| formula | symmetry | theory | volume [Å3/atom] |
|---|---|---|---|
| Sc₅Rh₃ | No. 193 | DFT-r2SCAN | 18.8 |